Computed values

formula  symmetry  case  functional  result
Pt2CuAl  P4/mmm, tetragonal  -  DFT-r2SCAN  electronic DOS in a window of about ±0.2 eV centered on the Fermi energy 0.184 states/eV per atom; mean Fermi speed 6.583 10⁵ m/s; Drude ħω_p (rms average over x, y and z) 4.355 eV; ħω_p,ab 3.831 eV; Drude plasma energy ħω_p along the c axis 5.249 eV; direction-averaged ρλ 20.11 10⁻¹⁶ Ω m²
BaCdIn3  I-4m2, tetragonal  ε_[100] = +1%, uniaxial  DFT-HSE06  volume per atom 29.8 Å³/atom